DFT results

r2SCAN-D4/SMD//B3LYP-D4 predicts that the oxidative attack of H₂O₂ on the Si–Si bond of SiH₂(OH)–SiH₂F (a cluster representing silicon) in water (with 3 extra water molecules treated explicitly, 1 mol L⁻¹ etchant, oxidation via a multistep mechanism) (remark: this method missed its lab check) has a Gibbs energy of the reactant complex relative to the separated reactants (25 °C) of 13.5 kJ/mol, a Gibbs energy of the intermediate relative to the separated reactants (with the bond whole, 25 °C) of 18.8 kJ/mol, a Gibbs energy of the second transition state relative to the separated reactants (Si-O forms, Si-Si breaks, O-O breaks and 2 H transfers, 25 °C) of 23.8 kJ/mol and a Gibbs energy of the product complex relative to the separated reactants (25 °C) of -551.0 kJ/mol.

ωB97M-V/SMD//B3LYP-D4 predicts that the aqueous cleavage of the Si-Si bond of SiH2(SiH3)-SiH3 (a cluster model of silicon) by HF (3 further explicit waters, etchant at 1 mol/L, direct path with no adduct) (remark: this method missed its lab check) has a Gibbs energy of the reactant complex relative to the separated reactants (25 °C) of 28.6 kJ/mol, a Gibbs energy of the transition state relative to the separated reactants (Si-F forms, Si-Si breaks and 3 H transfers, 25 °C) of 103.8 kJ/mol and a Gibbs energy of the product complex relative to the separated reactants (25 °C) of -52.4 kJ/mol.

ωB97M-V/C-PCM//B3LYP-D4 predicts that Ge–H bond cleavage by F⁻ in the germanium cluster model Ge(GeH₃)(OH)₂–H in aqueous solution (with 3 extra explicit water molecules and 1 M etchant, via an associative route) (remark: this method missed its lab check) has a Gibbs energy of the reactant complex relative to the separated reactants (25 °C) of 23.4 kJ/mol, a Gibbs energy of the first transition state relative to the separated reactants (Ge-F forms, 25 °C) of 38.0 kJ/mol, a Gibbs energy of the first intermediate relative to the separated reactants (adduct, 25 °C) of 28.2 kJ/mol, a Gibbs energy of the second transition state relative to the separated reactants (Ge-H breaks, 25 °C) of 126.0 kJ/mol, a Gibbs energy of the second intermediate relative to the separated reactants (with the bond broken and a new group on the center, 25 °C) of 126.8 kJ/mol and a Gibbs energy of the third transition state relative to the separated reactants (2 H transfers, 25 °C) of 138.6 kJ/mol.

LC-ωPBE-D3(BJ)/SMD//B3LYP-D4 predicts that peracetic acid (PAA) oxidation of the Si–Si bond of the Si model cluster Si(OH)F₂–SiH₃ in aqueous solution (with 3 extra water molecules treated explicitly, 1 mol L⁻¹ etchant, oxidation via a multistep mechanism) (remark: this method missed its lab check) has a Gibbs energy of the reactant complex relative to the separated reactants (25 °C) of 18.7 kJ/mol, a Gibbs energy of the first transition state relative to the separated reactants (Si-O forms and H transfer, 25 °C) of 48.5 kJ/mol, a Gibbs energy of the intermediate relative to the separated reactants (adduct, 25 °C) of 43.8 kJ/mol, a Gibbs energy of the second transition state relative to the separated reactants (Si-O forms, Si-Si breaks and O-O breaks, 25 °C) of 72.6 kJ/mol and a Gibbs energy of the product complex relative to the separated reactants (25 °C) of -519.6 kJ/mol.

ωB97M-V/C-PCM//B3LYP-D4 gives the aqueous cleavage of the Si-Si bond of SiH(SiH3)2-SiH3 (a cluster model of silicon) by two HF (3 further explicit waters, etchant at 1 mol/L, its parts already together, associative path) (remark: this method missed its lab check) a Gibbs energy of the reactant complex relative to the separated reactants (25 °C) of 38.3 kJ/mol, a Gibbs energy of the first transition state relative to the separated reactants (Si-F forms and 2 H transfers, 25 °C) of 130.8 kJ/mol, a Gibbs energy of the intermediate relative to the separated reactants (adduct, 25 °C) of 127.7 kJ/mol, a Gibbs energy of the second transition state relative to the separated reactants (Si-Si breaks and H transfer, 25 °C) of 147.7 kJ/mol and a Gibbs energy of the product complex relative to the separated reactants (25 °C) of -30.8 kJ/mol.

ωB97M-V/SMD//B3LYP-D4 gives the aqueous-phase hydrolysis of the Si-Ge linkage by H₃O⁺ in the Si(GeH₃)(OH)₂-GeH₃ cluster representing SiGe (3 more waters included explicitly, 1 mol dm⁻³ etchant, proceeds directly with no adduct) (remark: this method missed its lab check; probably too high, as the hydronium must stay beside the bond) a Gibbs energy of the reactant complex relative to the separated reactants (25 °C) of 32.1 kJ/mol, a Gibbs energy of the first transition state relative to the separated reactants (Si-O forms, Si-Ge breaks and H transfer, 25 °C) of 123.9 kJ/mol, a Gibbs energy of the intermediate relative to the separated reactants (with the bond broken and a new group on the center, 25 °C) of 109.8 kJ/mol and a Gibbs energy of the product complex relative to the separated reactants (25 °C) of -48.8 kJ/mol.

ωB97M-V/C-PCM//B3LYP-D4 gives the aqueous cleavage of the Si-Si bond of Si(GeH3)(SiH3)(OH)-SiH3 (a cluster model of SiGe) by OH⁻ (3 further explicit waters, etchant at 1 mol/L, associative path) (remark: this method missed its lab check) a Gibbs energy of the reactant complex relative to the separated reactants (25 °C) of -17.3 kJ/mol, a Gibbs energy of the first transition state relative to the separated reactants (Si-O forms, 25 °C) of 30.3 kJ/mol, a Gibbs energy of the first intermediate relative to the separated reactants (adduct, 25 °C) of -8.7 kJ/mol, a Gibbs energy of the second transition state relative to the separated reactants (Si-Si breaks, 25 °C) of 17.7 kJ/mol, a Gibbs energy of the second intermediate relative to the separated reactants (with the bond broken and a new group on the center, 25 °C) of -6.8 kJ/mol and a Gibbs energy of the third transition state relative to the separated reactants (H transfer, 25 °C) of -5.7 kJ/mol.

LC-ωPBE-D3(BJ)/SMD//B3LYP-D4 predicts that Ge–Si oxidation by ClO⁻(aq) in SiGe modeled as the Ge(SiH₃)(OH)₂-SiH₃ cluster (with 3 extra water molecules treated explicitly, 1 mol L⁻¹ etchant, oxidation via a multistep mechanism) (remark: this method missed its lab check) has a Gibbs energy of the reactant complex relative to the separated reactants (25 °C) of 22.5 kJ/mol, a Gibbs energy of the first transition state relative to the separated reactants (Si-O forms, 25 °C) of 43.6 kJ/mol, a Gibbs energy of the intermediate relative to the separated reactants (with the bond whole, 25 °C) of 45.3 kJ/mol, a Gibbs energy of the second transition state relative to the separated reactants (Ge-O forms, Ge-Si breaks and O-Cl breaks, 25 °C) of 63.2 kJ/mol and a Gibbs energy of the product complex relative to the separated reactants (25 °C) of -412.5 kJ/mol.

ωB97M-V/C-PCM//B3LYP-D4 gives the aqueous cleavage of the In-O bond of In(OH)2(H2O)-OSn(OH)3 (a cluster model of an oxide of In, Ga, Zn or Sn, such as IGZO or ITO) by water (3 further explicit waters, in pure water, hydrolysis) (remark: this method missed its lab check; includes the metal's uptake of water; the metal may hold too few waters; forms with a further bridge, which can be much lower, were left out) a Gibbs energy of the reactant complex relative to the separated reactants (25 °C) of -93.7 kJ/mol, a Gibbs energy of the transition state relative to the separated reactants (In-O breaks, 25 °C) of -50.6 kJ/mol and a Gibbs energy of the product complex relative to the separated reactants (25 °C) of -45.3 kJ/mol.

ωB97M-V/SMD//B3LYP-D4 gives Si–Si bond cleavage in the silicon cluster model SiH₂(SiH₃)-SiH₃ by OH⁻ in the presence of N(CH₃)₄⁺ in aqueous solution (explicit solvation by 3 extra waters, 1 molar etchant in preassociated form, associative channel) (remark: this method missed its lab check) a Gibbs energy of the reactant complex relative to the separated reactants (25 °C) of 30.3 kJ/mol, a Gibbs energy of the first transition state relative to the separated reactants (Si-O forms, 25 °C) of 45.8 kJ/mol, a Gibbs energy of the first intermediate relative to the separated reactants (adduct, 25 °C) of 27.1 kJ/mol, a Gibbs energy of the second intermediate relative to the separated reactants (with the bond broken and a new group on the center, 25 °C) of 31.2 kJ/mol and a Gibbs energy of the product complex relative to the separated reactants (25 °C) of -72.1 kJ/mol.

DLPNO-CCSD(T)/CBS//B3LYP-D4 plus ωB97M-V/SMD solvation predicts that the aqueous cleavage of the P-O bond of [P(O)(OH)2-OP(O)2(OH)]⁻ by water (model with 3 extra explicit waters, reacting directly in pure water without forming an adduct) (remark: this method missed its lab check) has a Gibbs energy of the reactant complex relative to the separated reactants (25 °C) of -13.6 kJ/mol, a Gibbs energy of the transition state relative to the separated reactants (P-O forms and P-O breaks, 25 °C) of 109.9 kJ/mol and a Gibbs energy of the product complex relative to the separated reactants (25 °C) of -39.3 kJ/mol.

PBE0-D3(BJ)/SMD//B3LYP-D4 gives the aqueous cleavage of the Ti-O bond of Ti(OH)3-OTi(OH)3 (a cluster model of TiO2) by two HF (3 further explicit waters, etchant at 1 mol/L, its parts already together, a path on which the metal first binds the new group) (remark: this method missed its lab check; includes the metal's uptake of water; the metal may hold too few waters; forms with a further bridge, which can be much lower, were left out) a Gibbs energy of the reactant complex relative to the separated reactants (25 °C) of 0.0 kJ/mol, a Gibbs energy of the first transition state relative to the separated reactants (Ti-F forms, 25 °C) of 23.5 kJ/mol, a Gibbs energy of the first intermediate relative to the separated reactants (with the bond whole and a new group other than water on the metal, 25 °C) of 17.5 kJ/mol, a Gibbs energy of the second transition state relative to the separated reactants (2 H transfers, 25 °C) of 18.2 kJ/mol, a Gibbs energy of the second intermediate relative to the separated reactants (with the bond whole and a new group other than water on the metal, 25 °C) of -25.2 kJ/mol and a Gibbs energy of the third transition state relative to the separated reactants (Ti-F forms and 2 H transfers, 25 °C) of -5.4 kJ/mol.

PBE0-D3(BJ)/SMD//B3LYP-D4 gives the cleavage of the Si–Br bond in SiH(SiH₃)₂–Br (a cluster model of halogen-etched silicon) by HF in aqueous solution (3 more waters included explicitly, 1 mol dm⁻³ etchant, proceeds directly with no adduct) (remark: this method missed its lab check) a Gibbs energy of the reactant complex relative to the separated reactants (25 °C) of 32.5 kJ/mol and a Gibbs energy of the product complex relative to the separated reactants (25 °C) of -11.1 kJ/mol.

PBE0-D3(BJ)/SMD//B3LYP-D4 gives Zr-O bond breaking by HCl(aq) in ZrO₂ modeled as a ZrF₃-OZr(OH)₃ cluster (1 M pre-complexed etchant, +3 explicit H2O, new metal-ligand bond forms first) (remark: this method missed its lab check; includes the metal's uptake of water; the metal may hold too few waters; forms with a further bridge, which can be much lower, were left out) a Gibbs energy of the reactant complex relative to the separated reactants (25 °C) of -78.2 kJ/mol, a Gibbs energy of the first transition state relative to the separated reactants (Zr-Cl forms, 25 °C) of -56.0 kJ/mol, a Gibbs energy of the intermediate relative to the separated reactants (with the bond whole and a new group other than water on the metal, 25 °C) of -101.8 kJ/mol, a Gibbs energy of the second transition state relative to the separated reactants (Zr-O breaks, 25 °C) of -50.5 kJ/mol and a Gibbs energy of the product complex relative to the separated reactants (25 °C) of -69.4 kJ/mol.

ωB97M-V/SMD//B3LYP-D4 gives Ge-O bond breaking by HCl(aq) in GeO₂ modeled as a Ge(OH)₃-OGe(OH)₃ cluster (explicit solvation by 3 extra waters, 1 molar etchant in preassociated form, associative channel) (remark: this method missed its lab check) a Gibbs energy of the reactant complex relative to the separated reactants (25 °C) of 5.0 kJ/mol, a Gibbs energy of the first intermediate relative to the separated reactants (adduct, 25 °C) of 20.6 kJ/mol, a Gibbs energy of the second intermediate relative to the separated reactants (adduct, 25 °C) of 12.2 kJ/mol, a Gibbs energy of the third transition state relative to the separated reactants (Ge-O breaks, 25 °C) of 20.6 kJ/mol and a Gibbs energy of the product complex relative to the separated reactants (25 °C) of 8.0 kJ/mol.

r2SCAN-D4/SMD//B3LYP-D4 predicts that the cleavage of the Ge–H bond in the SiGe cluster model Ge(SiH₃)₃–H by HF in aqueous solution (3 more waters included explicitly, 1 mol dm⁻³ etchant, proceeds directly with no adduct) (remark: this method missed its lab check) has a Gibbs energy of the reactant complex relative to the separated reactants (25 °C) of 32.2 kJ/mol, a Gibbs energy of the transition state relative to the separated reactants (Ge-F forms, Ge-H breaks and H transfer, 25 °C) of 134.9 kJ/mol and a Gibbs energy of the product complex relative to the separated reactants (25 °C) of 34.2 kJ/mol.

PBE0-D3(BJ)/SMD//B3LYP-D4 gives the aqueous cleavage of the Sb-O bond of Sb(OH)2-OSb(OH)2 (a cluster model of the native oxide of a III-V compound of Sb) by H3PO4 (with 3 extra explicit water molecules and 1 M etchant, via an associative route) (remark: this method missed its lab check) a Gibbs energy of the reactant complex relative to the separated reactants (25 °C) of 3.4 kJ/mol, a Gibbs energy of the first transition state relative to the separated reactants (Sb-O forms and H transfer, 25 °C) of 11.4 kJ/mol, a Gibbs energy of the intermediate relative to the separated reactants (adduct, 25 °C) of -2.0 kJ/mol and a Gibbs energy of the product complex relative to the separated reactants (25 °C) of 0.5 kJ/mol.

ωB97M-V/SMD//B3LYP-D4 predicts that the aqueous cleavage of the Al-O bond of Al(OH)F(H2O)-OAl(OH)2(H2O) (a cluster model of Al2O3) by water (3 further explicit waters, in pure water, hydrolysis) (remark: this method missed its lab check; includes the metal's uptake of water; the metal may hold too few waters; forms with a further bridge, which can be much lower, were left out) has a Gibbs energy of the reactant complex relative to the separated reactants (25 °C) of -17.2 kJ/mol, a Gibbs energy of the transition state relative to the separated reactants (Al-O breaks and H transfer, 25 °C) of 21.1 kJ/mol and a Gibbs energy of the product complex relative to the separated reactants (25 °C) of 4.7 kJ/mol.

LC-ωPBE-D3(BJ)/SMD//B3LYP-D4 gives oxidation by aqueous peracetic acid (PAA) of the Si-H bond in silicon modeled as a Si(SiH₃)₃-H cluster (etchant conc. 1 M, single-step oxidation, 3 added explicit H₂O) (remark: this method missed its lab check) a Gibbs energy of the reactant complex relative to the separated reactants (25 °C) of 21.2 kJ/mol, a Gibbs energy of the transition state relative to the separated reactants (Si-O forms, H-O forms, Si-H breaks, O-O breaks and 2 H transfers, 25 °C) of 165.2 kJ/mol and a Gibbs energy of the product complex relative to the separated reactants (25 °C) of -383.6 kJ/mol.

r2SCAN-D4/SMD//B3LYP-D4 predicts that the aqueous cleavage of the Ga-As bond of GaCl2(H2O)-AsH2 (a cluster model of GaAs) by acid hydrolysis with H3O⁺ (3 further explicit waters, etchant at 1 mol/L, hydrolysis) (remark: this method missed its lab check; includes the metal's uptake of water; the metal may hold too few waters) has a Gibbs energy of the reactant complex relative to the separated reactants (25 °C) of 21.8 kJ/mol, a Gibbs energy of the first transition state relative to the separated reactants (H transfer, 25 °C) of 49.8 kJ/mol, a Gibbs energy of the intermediate relative to the separated reactants (with the bond whole and no new group other than water on the metal, 25 °C) of 28.3 kJ/mol and a Gibbs energy of the product complex relative to the separated reactants (25 °C) of 15.5 kJ/mol.

ωB97M-V/SMD//B3LYP-D4 gives the aqueous oxidation of the Ge-H bond of GeH(GeH3)2-H (a cluster model of germanium) by H2O2 with NH3 (one-step oxidation mechanism, with 3 additional explicit waters, etchant as a preformed complex at 1 M) (remark: this method missed its lab check) a Gibbs energy of the reactant complex relative to the separated reactants (25 °C) of 23.3 kJ/mol and a Gibbs energy of the product complex relative to the separated reactants (25 °C) of -333.4 kJ/mol.

PBE0-D3(BJ)/SMD//B3LYP-D4 predicts that HF-induced splitting of Zr(OH)₃-OZr(OH)₃ (ZrO₂ model cluster) at its Zr–O bond with H₃O⁺ as co-reactant under aqueous conditions (1 M pre-complexed etchant, +3 explicit H2O, new metal-ligand bond forms first) (remark: this method missed its lab check; includes the metal's uptake of water; the metal may hold too few waters; forms with a further bridge, which can be much lower, were left out) has a Gibbs energy of the reactant complex relative to the separated reactants (25 °C) of -99.9 kJ/mol, a Gibbs energy of the first transition state relative to the separated reactants (Zr-F forms, 25 °C) of -71.6 kJ/mol, a Gibbs energy of the intermediate relative to the separated reactants (with the bond whole and a new group other than water on the metal, 25 °C) of -145.0 kJ/mol, a Gibbs energy of the second transition state relative to the separated reactants (Zr-O breaks, 25 °C) of -102.3 kJ/mol and a Gibbs energy of the product complex relative to the separated reactants (25 °C) of -111.6 kJ/mol.

LC-ωPBE-D3(BJ)/SMD//B3LYP-D4 predicts that the aqueous cleavage of the Si-O bond of SiH-O at a corner of the cage Si4O6, whose other corners bear H (a cluster model of hydrogen silsesquioxane) by water (3 further explicit waters, in pure water, associative path) (remark: this method missed its lab check) has a Gibbs energy of the reactant complex relative to the separated reactants (25 °C) of 27.4 kJ/mol, a Gibbs energy of the first intermediate relative to the separated reactants (adduct, 25 °C) of 20.3 kJ/mol, a Gibbs energy of the second intermediate relative to the separated reactants (adduct, 25 °C) of 49.0 kJ/mol and a Gibbs energy of the product complex relative to the separated reactants (25 °C) of -54.8 kJ/mol.

r2SCAN-D4/SMD//B3LYP-D4 gives the HCl-induced splitting of the Si–N bond in a water-solvated silicon nitride cluster (Si(OH)₃-NHSiH₃) (explicit solvation by 3 extra waters, 1 molar etchant in preassociated form, associative channel) (remark: this method missed its lab check) a Gibbs energy of the reactant complex relative to the separated reactants (25 °C) of -3.3 kJ/mol, a Gibbs energy of the first transition state relative to the separated reactants (Si-Cl forms, 25 °C) of 38.1 kJ/mol, a Gibbs energy of the intermediate relative to the separated reactants (adduct, 25 °C) of 30.4 kJ/mol, a Gibbs energy of the second transition state relative to the separated reactants (Si-N breaks, 25 °C) of 49.0 kJ/mol and a Gibbs energy of the product complex relative to the separated reactants (25 °C) of 8.3 kJ/mol.

LC-ωPBE-D3(BJ)/SMD//B3LYP-D4 gives the aqueous cleavage of the Si-N bond of Si(OH)3-NHSiH3 (a cluster model of silicon nitride) by NH3 (3 further explicit waters, etchant at 1 mol/L, associative path) (remark: this method missed its lab check) a Gibbs energy of the reactant complex relative to the separated reactants (25 °C) of 14.6 kJ/mol, a Gibbs energy of the first transition state relative to the separated reactants (Si-O forms and H transfer, 25 °C) of 59.5 kJ/mol, a Gibbs energy of the first intermediate relative to the separated reactants (adduct, 25 °C) of 54.7 kJ/mol, a Gibbs energy of the second transition state relative to the separated reactants (H transfer, 25 °C) of 59.9 kJ/mol, a Gibbs energy of the second intermediate relative to the separated reactants (adduct, 25 °C) of 32.6 kJ/mol and a Gibbs energy of the third transition state relative to the separated reactants (Si-N forms, 25 °C) of 85.3 kJ/mol.

LC-ωPBE-D3(BJ)/SMD//B3LYP-D4 gives the aqueous Ti–O cleavage reaction between NH₂OH (reacting at its O site) and Ti(OH)₃-OTi(OH)₃ (a molecular model of TiO₂) (3 more waters included explicitly, 1 mol dm⁻³ etchant, proceeds directly with no adduct) (remark: this method missed its lab check; includes the metal's uptake of water; the metal may hold too few waters; forms with a further bridge, which can be much lower, were left out) a Gibbs energy of the reactant complex relative to the separated reactants (25 °C) of 0.2 kJ/mol and a Gibbs energy of the product complex relative to the separated reactants (25 °C) of 32.5 kJ/mol.

ωB97M-V/C-PCM//B3LYP-D4 gives H₂F₃⁻ attack on a Si(OSiH₃)₃-OH cluster representing SiO₂ with Si–O bond rupture in aqueous medium (with 3 extra explicit water molecules and 1 M etchant, via an associative route) (remark: this method missed its lab check) a Gibbs energy of the reactant complex relative to the separated reactants (25 °C) of 33.2 kJ/mol, a Gibbs energy of the first transition state relative to the separated reactants (Si-F forms and H transfer, 25 °C) of 59.0 kJ/mol, a Gibbs energy of the intermediate relative to the separated reactants (adduct, 25 °C) of 32.7 kJ/mol, a Gibbs energy of the second transition state relative to the separated reactants (Si-O breaks, 25 °C) of 39.9 kJ/mol and a Gibbs energy of the product complex relative to the separated reactants (25 °C) of 8.7 kJ/mol.

ωB97M-V/C-PCM//B3LYP-D4 gives NH₃-mediated Si–O bond hydrolysis in Si(OH)₃–OSiH₃ (SiO₂ cluster model) in water (with 3 extra explicit water molecules and 1 M etchant, via an associative route) (remark: this method missed its lab check) a Gibbs energy of the reactant complex relative to the separated reactants (25 °C) of 16.3 kJ/mol, a Gibbs energy of the first transition state relative to the separated reactants (Si-O forms and H transfer, 25 °C) of 68.3 kJ/mol, a Gibbs energy of the intermediate relative to the separated reactants (adduct, 25 °C) of 45.0 kJ/mol, a Gibbs energy of the second transition state relative to the separated reactants (Si-O breaks, 25 °C) of 65.3 kJ/mol and a Gibbs energy of the product complex relative to the separated reactants (25 °C) of 26.6 kJ/mol.

r2SCAN-D4/SMD//B3LYP-D4 gives the aqueous cleavage of the Hf-O bond of HfF3-OSi(OH)3 (a cluster model of a silicate of Hf) by acid hydrolysis with H3O⁺ (1 M etchant, +3 explicit H2O, hydrolytic cleavage) (remark: this method missed its lab check; includes the metal's uptake of water; the metal may hold too few waters; forms with a further bridge, which can be much lower, were left out) a Gibbs energy of the reactant complex relative to the separated reactants (25 °C) of -56.6 kJ/mol, a Gibbs energy of the transition state relative to the separated reactants (Hf-O breaks, 25 °C) of -24.8 kJ/mol and a Gibbs energy of the product complex relative to the separated reactants (25 °C) of -58.3 kJ/mol.

r2SCAN-D4/SMD//B3LYP-D4 gives the aqueous cleavage of the Ge-Ge bond of Ge(GeH3)(OH)2-GeH3 (a cluster model of germanium) by HF with acetic acid (explicit solvation by 3 extra waters, 1 molar etchant in preassociated form, associative channel) (remark: this method missed its lab check) a Gibbs energy of the reactant complex relative to the separated reactants (25 °C) of 6.2 kJ/mol, a Gibbs energy of the first transition state relative to the separated reactants (Ge-F forms and 2 H transfers, 25 °C) of 43.9 kJ/mol, a Gibbs energy of the first intermediate relative to the separated reactants (adduct, 25 °C) of 7.6 kJ/mol, a Gibbs energy of the second transition state relative to the separated reactants (Ge-Ge breaks and H transfer, 25 °C) of 123.2 kJ/mol, a Gibbs energy of the second intermediate relative to the separated reactants (with the bond broken and a new group on the center, 25 °C) of 112.0 kJ/mol and a Gibbs energy of the third transition state relative to the separated reactants (2 H transfers, 25 °C) of 112.6 kJ/mol.

ωB97M-V/C-PCM//B3LYP-D4 predicts that the oxidation of the Ge–S bond in the GeS₂ cluster model GeH₂(OH)-SGeH₃ by Br₂ in aqueous solution (with 3 extra water molecules treated explicitly, 1 mol L⁻¹ etchant, oxidation via a multistep mechanism) (remark: this method missed its lab check) has a Gibbs energy of the reactant complex relative to the separated reactants (25 °C) of 41.1 kJ/mol, a Gibbs energy of the first intermediate relative to the separated reactants (with the bond whole, 25 °C) of 33.3 kJ/mol, a Gibbs energy of the second intermediate relative to the separated reactants (with the bond broken and a new group on the center, 25 °C) of -21.3 kJ/mol, a Gibbs energy of the third intermediate relative to the separated reactants (with the bond broken and a new group on the center, 25 °C) of -14.7 kJ/mol and a Gibbs energy of the product complex relative to the separated reactants (25 °C) of -27.6 kJ/mol.

r2SCAN-D4/SMD//B3LYP-D4 gives the aqueous cleavage of the Si-Si bond of SiH-Si across the dimer of a nine-atom cage cut from Si(100) and capped with H (a cluster model of silicon) by F⁻ (3 further explicit waters, etchant at 1 mol/L, associative path) (remark: this method missed its lab check) a Gibbs energy of the reactant complex relative to the separated reactants (25 °C) of 30.7 kJ/mol, a Gibbs energy of the first transition state relative to the separated reactants (Si-F forms, 25 °C) of 71.6 kJ/mol, a Gibbs energy of the first intermediate relative to the separated reactants (adduct, 25 °C) of 52.5 kJ/mol, a Gibbs energy of the second intermediate relative to the separated reactants (with the bond broken and a new group on the center, 25 °C) of 61.5 kJ/mol, a Gibbs energy of the third intermediate relative to the separated reactants (with the bond broken and a new group on the center, 25 °C) of 74.5 kJ/mol and a Gibbs energy of the fourth transition state relative to the separated reactants (H transfer, 25 °C) of 77.1 kJ/mol.